First-principles data

an isolated pair of neutral H and Rb atoms, lowest electronic state found, relative to the separate atoms
functional: scalar-relativistic MP2
remark: not checked against measurements
interaction energy at a separation of 1.3 Å: 3.978 eV
interaction energy at a separation of 1.4 Å: 2.500 eV
interaction energy at a separation of 1.5 Å: 1.366 eV
interaction energy at a separation of 1.6 Å: 0.499 eV
interaction energy at a separation of 1.8 Å: -0.640 eV
interaction energy at a separation of 2 Å: -1.232 eV

hydroxylated rutile SnO$_2$(110) with 4.7 terminal OH and 4.7 bridging OH per nm², reaction O-H* + O-GaMe2* → (O)2GaMe* + CH4 (later ligand exchange; following O-H* + GaMe3 → O-GaMe2* + CH4; the grafted Ga is bonded to one O and one OH of the surface), 1.29 nm² cell
functional: transition-state theory on ωB97M-V//r²SCAN+rVV10
remark: r2SCAN+rVV10 missed its lab check on barriers; other bonds change too; sensitive to the slab's thickness
decadic logarithm of the kinetic constant for passing over the barrier, k in s⁻¹, at 100 °C: -6.3
decadic logarithm of the kinetic constant for passing over the barrier, k in s⁻¹, at 200 °C: -2.4
decadic logarithm of the kinetic constant for passing over the barrier, k in s⁻¹, at 300 °C: 0.2
decadic logarithm of the kinetic constant for passing over the barrier, k in s⁻¹, at 400 °C: 2.0

F⁻-mediated splitting of Ga(OH)$_2$(H$_2$O)-OGa(OH)$_2$(H$_2$O) (Ga$_2$O$_3$ model cluster) at its Ga–O bond under aqueous conditions, 3 further explicit waters, etchant at 1 mol/L, a path on which the metal first binds the new group
functional: PBE0-D3(BJ)/SMD//B3LYP-D4
remark: this method missed its lab check; the change with temperature is unreliable; the metal has fewer neighbors than in many solids, so may react far more easily than its film; the metal may hold too few waters; ωB97M-V's barriers on metals are below measured ones; forms with a further bridge, which can be much lower, were left out
base-10 logarithm of the per-bond Eyring rate in s⁻¹ at 80 °C and an etchant concentration of 1 mol L⁻¹: 6.4

gaseous GeMe3(tBu), name: (tert-butyl)trimethylgermane
functional: ωB97M-V//ωB97X-D3(BJ)
contribution of carbon 2p atomic orbitals to the molecular orbital that loses an electron on vertical ionization: 59 %
contribution of germanium 4p atomic orbitals to the molecular orbital that loses an electron on vertical ionization: 18 %
contribution of hydrogen 1s atomic orbitals to the molecular orbital that loses an electron on vertical ionization: 18 %
RMS radius of the vertically ionized orbital: 2.0 Å

CH$_2$NH* dissociation into CH$_2$* and NH* on Pt(111)
functional: rev-vdW-DF2
remark: not checked against measurements
energy of reaction with all species adsorbed separately: 0.09 eV

tetragonal AuHf$_2$ (#139), r2SCAN structure
functional: PBEsol + Boltzmann transport with a constant mean free path
remark: the same calculation in r2SCAN missed its lab check
normal Hall coefficient at 295 K (low field along a, negative for n-type conduction): 6.50 ×10⁻¹⁰ m³/C
ordinary Hall coefficient R$_0$ in the low-field limit (T = 295 K, H ∥ c, negative for electrons): 2.27 ×10⁻¹⁰ m³/C
low-field ordinary Hall constant at 295 K, averaged over field directions (positive if hole-like): 5.09 ×10⁻¹⁰ m³/C

an O vacancy with added F near the interface of amorphous SiO2 on amorphous InGaZnO4, 5.6 Å into the amorphous SiO2 from interface 1
functional: r²SCAN
remark: one site in one model; not checked against measurements
E$_b$(F) at constant q = +1 (vs. free F atom, E$_b$ > 0 means bound): 7.06 eV
F binding energy with E$_F$ at the valence band edge of a-InGaZnO$_4$ (free-atom reference, positive = bound): 4.64 eV
E$_{bind}$ of F (isolated-atom reference, positive = stable against loss of the atom), E$_F$ at mid-gap of amorphous InGaZnO$_4$: 5.39 eV
binding energy E$_b$ referenced to an isolated F atom, positive for a bound state, for the Fermi level at the conduction band minimum of amorphous InGaZnO$_4$: 6.15 eV

Ru (0001), bare, reaction MoO2Cl2 → MoO2Cl* + Cl* at a full inhibitor layer of ethanol (bound by EtOH → C2H5O* + ½ H2; 5.7 per nm²), 1.57 nm² cell
functional: rev-vdW-DF2//r²SCAN+rVV10
remark: not checked against measurements; the inhibitors move aside, over an unknown barrier
E(adsorbed products) − E(separated reactants): -1.60 eV